Computed values

At the r²SCAN level, Ag4OS5 in No. 5 (remark: doubtful: the cell and its end members may not have kept one structure) shows an Ag2O3–Ag2S3 mixing energy (Fdd2 endmembers as reference) of 26.46 meV atom⁻¹.